Simulation summary

We ran r²SCAN on Ga_Al-V_O in alpha-alumina (charge 0, atom: Al with 5 O at 1.85 to 1.96 Å, 1.9 Å from the defect) and found that its net Bader charge on Al in the ground state is 2.44 e and its shift in the QTAIM atomic charge of Al from its value in the defect-free crystal is -0.08 e. We ran optB88-vdW//r2SCAN+rVV10 on the reaction benzaldehyde → C7H6O* (in which the surface's Si-N bond parts) on amorphous Si3N4 with 4.3 NH2 and 4.3 NH per nm² (1.16 nm² cell) (remark: r2SCAN+rVV10 missed its lab check on barriers; its edge-sharing tetrahedra may be unusually reactive; one patch of a glass that a learned potential made; the slab has a lower form) and found that its transition-state energy relative to the adsorbed state is 1.23 eV and its TS energy relative to separated reactants is 0.34 eV. We ran r2SCAN with HSE06 band edges on a Li_Zr center in tetragonal zirconia (at the chemical-potential limit giving the lowest formation energy, Δμ(Li) = -2.75 eV, Δμ(Zr) = -8.96 eV (elemental references)) (remark: not checked against measurements) and found that its formation energy E_f of the defect with charge +2 for a Fermi level at the top of the valence band is 1.95 eV, its formation energy E_f of the defect with charge +1 for a Fermi level at the top of the valence band is 3.52 eV, its formation energy E_f of the defect with charge 0 for a Fermi level at the top of the valence band is 4.67 eV, its formation energy E_f of the defect with charge -1 for a Fermi level at the top of the valence band is 5.74 eV, its formation energy E_f of the defect with charge -2 for a Fermi level at the top of the valence band is 7.95 eV and its formation energy E_f of the defect with charge -3 for a Fermi level at the top of the valence band is 9.12 eV. When the gas-phase dissociative electron attachment e⁻ + ZnFI → ZnF + I⁻ is calculated with ωB97M-V//ωB97X-D3(BJ) (remark: not checked against measurements), the 0 K thermochemical limit for the reaction is 0.26 eV. When the model's 42 As atoms bonded to two Ga and two In in the In0.5Ga0.5As in a stack of Al2O3/In0.5Ga0.5As(110) interface is calculated with PBEsol on HSE06 geometries (remark: atoms' shifts narrowly missed their lab check; one small model of the interface; the alloy is an ordered stand-in), the mean initial-state As 3d binding energy shift relative to the average in the In0.5Ga0.5As interior is 0.01 eV, the minimum initial-state ΔBE(As 3d) vs. mean line in the In0.5Ga0.5As interior is -0.16 eV and the maximum As 3d BE shift in the initial-state approximation, referenced to the mean BE inside the In0.5Ga0.5As is 0.10 eV. We ran B2GP-PLYP-D3(BJ)//ωB97X-D3(BJ) on gaseous MoO2(NEt2)⁻ (singlet, anion of: (diethylamido)dioxomolybdenum) and found that its singlet–triplet electronic energy gap (E_T − E_S) is 0.47 eV. When the reaction MoO(Cp)* → MoO* + (Cp)* on Mo(110) is calculated with optB88-vdW//rev-vdW-DF2 (remark: this method puts whole depositions too far uphill), the reaction energy at infinite separation of the adsorbed species is 0.35 eV. When rutile TiO2 with 1 Ti replaced by Sr and 2 O by F in a supercell of 8 formula units (most stable arrangement identified, unstressed, Imm2 (No. 44), ideal rutile frame with a ≤ b) is calculated with LDA (remark: not checked against measurements; undoped rutile TiO2 comes out much too soft; includes local shifts around the defects), the polar displacement parallel to a averaged over titanium sites is 0.014 angstrom, the mean polar off-centring of titanium along the b axis is 0.014 angstrom, the average polar shift of Ti in the c direction is 0.000 angstrom and the P_ion (formal charges) is 4.4 μC/cm². When the reaction O-H* + Ru(EtCp)2 → O-Ru(EtCp)* + EtCpH (Ru(EtCp)2 = bis(ethylcyclopentadienyl)ruthenium) on amorphous InGaZnO4 surface bearing 6.9 OH groups per nm² (1.16 nm² supercell, gas pressure 10 Pa) is calculated with transition-state theory on HSE06-D3(BJ)//r2SCAN+rVV10 (remark: r2SCAN+rVV10 missed its lab check on sticking probabilities; crowded by its periodic images; one patch of a glass that a learned potential made; the slab has a lower form), the log10 of the net turnover frequency in s⁻¹ at 150 °C, neglecting competing reactions is -17.0, the log10 of the net turnover frequency in s⁻¹ at 250 °C, neglecting competing reactions is -11.8, the log10 of the net turnover frequency in s⁻¹ at 350 °C, neglecting competing reactions is -9.2 and the log10 of the net turnover frequency in s⁻¹ at 450 °C, neglecting competing reactions is -7.4. We ran ωB97X-D3(BJ) on gaseous GeCl2I (name: dichloroiodogermyl radical) and found that its Hirshfeld atomic charge of Ge is 0.32 e, its Hirshfeld partial charge on each chlorine atom is -0.14 e, its Hirshfeld atomic charge of I is -0.04 e, its Hirshfeld spin density on Ge is 0.54, its Hirshfeld spin population ρ_spin of each Cl is 0.12 and its Hirshfeld spin density on I is 0.22. When an isolated system of one neutral potassium atom and one neutral rubidium atom (zero of energy at infinitely separated atoms, lowest electronic state obtained) is calculated with scalar-relativistic r2SCAN (remark: not checked against measurements), the interatomic potential energy U(r) at r = 0.6 Å is 750.1 eV, the interatomic potential energy U(r) at r = 0.7 Å is 473.1 eV, the interatomic potential energy U(r) at r = 0.8 Å is 313.5 eV, the interatomic potential energy U(r) at r = 0.9 Å is 211.3 eV, the interatomic potential energy U(r) at r = 1 Å is 142.8 eV and the interatomic potential energy U(r) at r = 1.1 Å is 99.18 eV. We ran transition-state theory on r2SCAN+rVV10 on (cyclopentadienyl)trimethoxohafnium adsorbed on a full inhibitor layer of aniline (bound by aniline → C6H6N* + ½ H2; 1.9 per nm²), less one molecule per cell, on bare ruthenium(0001) (1.57 nm² supercell) (remark: not checked against measurements; with estimated vibrations) and found that its Arrhenius parameter E_a of molecular desorption at 250 °C is 2.03 eV, its log10 of the prefactor of molecular desorption in s⁻¹ at 250 °C is 23.1, its log10 of the rate constant for non-dissociative desorption in s⁻¹ at 150 °C is -1.1, its log10 of the rate constant for non-dissociative desorption in s⁻¹ at 250 °C is 3.5 and its log10 of the rate constant for non-dissociative desorption in s⁻¹ at 350 °C is 6.7. We ran r2SCAN+rVV10 on the etch step F2(g) → F (near the surface, with no covalent bond to it) + F (on 1 B) (F2 breaking its F-F bond) on monolayer h-BN (1.35 nm² cell) and found that its barrier ZPE correction (referenced to the adsorbed initial state) is -0.04 eV, its ZPE correction to the transition-state energy relative to the separated reactants is -0.03 eV and its zero-point energy correction to the adsorption energy prior to reaction is 0.01 eV. When polar orthorhombic (Pca21) ZrO2 with Gd on 6.25% of the cation sites, Ti on 3.12% of the cation sites and compensating vacancies on 1.56% of the O sites (stress-free, one quasi-random Zr29Gd2TiO63 cell, single domain, axis 1 the long one and 3 along the polarization as counted from fluorite) is calculated with LDA (remark: not checked against measurements; uncertain, as one strain is very soft), the piezoelectric coefficient d33 is -3.0 pm/V, the piezoelectric coefficient d31 is 0.7 pm/V, the piezoelectric coefficient d32 is -3.0 pm/V, the piezoelectric coefficient d15 is -0.6 pm/V and the piezoelectric coefficient d24 is 11.4 pm/V. We ran r2SCAN on r2SCAN+rVV10 geometries on intact adsorbed SiH(NMe2)3 on Ir(111)-(2×2) with 0.25 ML of O in fcc sites (adsorbate coverage of 0.98 per nm²) (remark: at best metastable, as a reacted form is lower) and found that its surface work function in the presence of the adsorbate is 4.06 eV. We ran PBEsol on rescaled r2SCAN geometries on a freestanding 0.86-nm-thick (0001)-oriented thin film of hexagonal osmium [P6_3/mmc, No. 194] (4-monolayer film, J ∥ [11-20], 300 K) (remark: not checked against measurements) and found that its ballistic conductance divided by width (G_b/W) is 16.4 G₀/nm, its G_ballistic/A is 1.48 ×10¹⁵ S/m², its Sharvin conductance per unit area relative to the bulk value is 1.25 and its σ/σ_bulk (same constant τ) is 1.11. We ran transition-state theory on HSE06-D3(BJ)//r2SCAN+rVV10 on (1,3-cyclohexadiene)(p-cymene)ruthenium adsorbed on amorphous SiO2 surface bearing 4.1 OH groups per nm² (1.45 nm² supercell) (remark: not checked against measurements; one patch of a glass that a learned potential made; the slab has a lower form) and found that its Arrhenius parameter E_a of molecular desorption at 250 °C is 1.23 eV, its log10 of the rate constant for non-dissociative desorption in s⁻¹ at 150 °C is 4.3, its log10 of the rate constant for non-dissociative desorption in s⁻¹ at 250 °C is 7.1, its log10 of the rate constant for non-dissociative desorption in s⁻¹ at 350 °C is 9.0 and its log10 of the rate constant for non-dissociative desorption in s⁻¹ at 450 °C is 10.4. We ran r2SCAN ΔSCF on an O atom (neighbours Zn at 1.94 Å (which has 4 O), In at 2.04 Å (5 O), In at 2.05 Å (5 O); 3.08 Å from the defect) at an O vacancy (charge 0; the missing O was bonded to 2 In and 1 Zn; nearest metals Zn at 1.7 Å, In at 1.9 Å, In at 2.1 Å, In at 3.3 Å and Zn at 3.5 Å) in amorphous In-Ga-Zn-O (In:Ga:Zn = 2:1:3) (remark: not checked against measurements; a learned potential made the glass; it may ionize in a larger cell) and found that its O 1s XPS binding energy shift vs. the mean over O atoms in the defect-free film is -1.06 eV. When tetragonal ZrTi2Ga4 [I4/mmm, No. 139] (structure optimized with r2SCAN) is calculated with r2SCAN + Boltzmann transport with a constant mean free path (remark: not checked against measurements), the [ρ(B) − ρ(0)]/ρ(0) (orbital, B ⊥ J, mean of three axes, Bλ = 100 T nm) is 0.90 %, the [ρ(B) − ρ(0)]/ρ(0) (orbital, B ⊥ J, mean of three axes, Bλ = 1000 T nm) is 33 %, the orbital Δρ_∥/ρ_0 averaged over three axes at Bℓ = 100 T·nm is 0.34 % and the orbital Δρ_∥/ρ_0 averaged over three axes at Bℓ = 1000 T·nm is 9.6 %. When a Mo_i center in t-hafnium oxide (chemical potentials referenced to the elemental phases) is calculated with rev-vdW-DF2 with HSE06 band edges (remark: a lower state may be missing; not checked against measurements), the defect formation energy at mid-gap is 3.28 eV and the thermodynamically stable charge state at E_F = E_VBM + E_g/2 is 2 e. When a free-standing 1.5 nm diameter [110] nanowire of PtAl [P213] (84 atoms per repeat, as Al42Pt42) is calculated with PBEsol on rescaled r2SCAN geometries (remark: functionals differ widely on its moments), the DOS at E_F is 0.342 states/(eV atom). When Pca2₁ Hf0.5Zr0.5O2 with Ga on 3.12% and Ta on 3.12% of the cation sites (0 GPa, one Hf15Zr15GaTaO64 quasirandom supercell, spatially uniform +P to −P switching, tetragonal pathway) is calculated with PBEsol (remark: not checked against measurements), the energy barrier to polarisation reversal, ΔE_b is 45.0 meV per formula unit, the energy of the switched state relative to the initial state, with the dopant sites unchanged is 0.4 meV per formula unit and the P_sp (half the switching charge along c) is 52.5 μC/cm². We ran B3LYP-D4/C-PCM on the second activated complex formed as HF splits the gallium–antimony bond of Ga(OH)2(H2O)-SbH2 (a cluster mimicking GaSb) in aqueous solution (3 further explicit waters, etchant at 1 mol/L, a path on which the metal first binds the new group; at this point: Ga-Sb breaks) and found that its Ga(central)–Sb(leaving) bond length is 3.692 angstrom and its magnitude of the imaginary wavenumber is 58 cm⁻¹. We ran ωB97M-V//ωB97X-D3(BJ) on the gas-phase dissociative ionization e⁻ + Si(nBu)Cl2 → SiCl2 + nBu⁺ (rearranged) + 2 e⁻ (remark: not checked against measurements) and found that its 0 K thermochemical limit for the reaction is 8.74 eV.